Simulation summary

r²SCAN+rVV10 + transition-state theory with a kT/h prefactor gives an O DB with two Hf back bonds near the amorphous HfO₂/monolayer WSe₂ interface (1.2 Å into the amorphous HfO2 from interface 2, total charge 0, reaction: O-H + H′2 → O-H′ + HH′) (remark: one path at one site in one model; an end point may not be fully relaxed; more than one step, with one saddle converged; not checked against measurements) a common logarithm of the forward rate coefficient in s⁻¹, with zero-point correction, at 125 °C of 1.3, a common logarithm of the forward rate coefficient in s⁻¹, with zero-point correction, at 400 °C of 6.3, a log10 of the ZPE-corrected reverse rate constant in s⁻¹ at 125 °C of 1.3 and a log10 of the ZPE-corrected reverse rate constant in s⁻¹ at 400 °C of 6.3.
r²SCAN gives cubic FeAl [Pm3̄m] (tensile loading in the [100] direction, uniaxial stress state) (remark: a lower, probably false magnetic state was set aside; run without spin, though a magnetic state lies lower at the highest stress; past the first instability in r2SCAN) a minimum acoustic wave modulus ρv_min² (7.5% strain in tension) of 65.6 GPa, a minimum acoustic wave modulus ρv_min² (10% strain in tension) of 62.5 GPa and a minimum acoustic wave modulus ρv_min² (17.5% strain in tension) of 35.9 GPa.
DD-RSH-CAM + a hydrogenic model with r²SCAN's band mass predicts that the Auᵢ defect in cubic CdTe (remark: a lower state may be missing; spin-orbit coupling matters here, and is left out; less sure for a partly filled d or f shell; this method missed its lab check) has a (+1/0) donor level above the valence band of 1.95 eV and a (+1/0) donor level below the conduction band of 0.01 eV.
PBEsol predicts that C diffusing interstitially in zinc blende AlAs (path: the lowest for long-range travel, charge -2) (remark: a rival form or path lies close; not checked against measurements) has a ΔP_min, lowest principal value of the transition-state elastic dipole tensor less the orientational average of the ground-state one (P > 0 for expansion) of 1.9 eV, a second-largest eigenvalue of the migration dipole tensor P_sad − ⟨Pgs⟩, ground state averaged over its orientations, positive sign for dilation of 3.4 eV and a largest principal value of the saddle-point elastic dipole tensor relative to the orientationally averaged ground-state dipole tensor (positive for lattice expansion) of 4.6 eV.
r²SCAN+rVV10 gives the reaction B-N + HCl → B-Cl + H-N of one molecule with one B-N bond in amorphous sp²-BN (after reaction at one 1.44 Å bond chosen for a low-lying TS, a site with 3 N neighbors on the attacked B and 3 B on the leaving N, at 106° and 112° to the bond) (remark: the glass is a bond-switching model) an atoms-in-molecules (AIM) charge on the B undergoing attack of 2.20 e, a Bader charge on the leaving N atom of -1.93 e, a Bader effective charge of the Cl atom originating from the molecule of -0.75 e and a Bader charge on the transferred H atom of 0.44 e.
HSE06 ΔSCF on r²SCAN geometries gives an In atom (neighbours O at 2.07, 2.16, 2.18, 2.21 and 2.32 Å; H at 1.85 Å; nearest metal Ga at 3.02 Å; 1.85 Å from the defect) at interstitial H (charge -1; as H on metal; nearest metals In at 1.9 Å, Ga at 1.9 Å, Zn at 2.6 Å, Ga at 2.8 Å and Zn at 3.1 Å) in amorphous multicomponent oxide with In, Ga and Zn cations in a mole ratio of 1:4:1 (remark: not checked against measurements; a learned potential made the glass; usually not the lowest form at this charge; includes a lasting rearrangement of the glass; without the cell's charged background, about 0.2 eV higher per unit of positive charge) an In 3d chemical shift in binding energy, referenced to the average of all In sites in the defect-free film of 0.10 eV.
PBE0-D3(BJ)/SMD//B3LYP-D4 gives neutral Si–O bond hydrolysis in Si(OH)F₂–OSiH₃ (SiO₂ cluster model) in water (1 further explicit water, in pure water, an alternative to the lowest path found, associative path) (remark: this method missed its lab check) a largest free energy barrier at 25 °C measured from the reactants or any preceding minimum of 65.3 kJ/mol.
r²SCAN predicts that the recoil ejection of N from the surface of bare GaN(101̄0) surface (N recoil perpendicular to and away from the surface, outermost site, 3 N–Ga surface bonds, cell area 0.99 nm², 0 K) has a ⟨d(N-Ga)⟩ to the surface before the kick of 1.86 Å, an atoms-in-molecules (AIM) charge on the kicked N before the impulse of -1.52 e and a mean Bader charge on the bonded Ga neighbors before the kick of 1.58 e.